Calculated properties

- Cu3Ti2 (space group #129): HLE17 D(E) averaged from about 0.2 eV below to about 0.2 eV above EF 0.543 states/eV per atom, degree of spin polarisation around EF 4.95 %, highest spin magnetic moment among all atomic sites 0.824 μB
- Al5Co4Pt (space group #83): DFT (r2SCAN) net magnetization 0.19 μB/atom
- Co2Np (space group #227), +2.25% (001) biaxial strain: DFT (LDA) net magnetization 0.62 μB/atom
- In6N3As2Sb (space group #8): DFT (r2SCAN) d_avg (In site to first-shell neighbours) 2.238 Å
- Rb2SI4 (space group #139): AM05 B0 6 GPa
- C16H22N2O4S (space group #1), pressure: 2 GPa: PBEsol+D3 electron effective mass m* 1.02 m₀
- IrCuO4 (space group Cmmm): DFT-PBEsol (remark: doubtful) formation energy from the elements -0.68 eV per atom
- SnTa4C2As (space group #187), +2.4% biaxial strain parallel to (0001), zero out-of-plane strain: HSE12s calculated band gap 0.00 eV
- SnAg2Ca3 (space group #123): DFT-PBEsol formation energy from the elements -0.44 eV per atom
- 2H-SiC, B4-type starting model: RPA@r2SCAN energy relative to the P63mc phase 2.77 meV/atom
- Pd2Co7 (space group #189): DFT (LDA) calculated band gap 0.00 eV
- Cu2GeTe3 (space group #44): DFT (LDA) D(E) averaged from about 0.2 eV below to about 0.2 eV above EF 0.183 states/eV per atom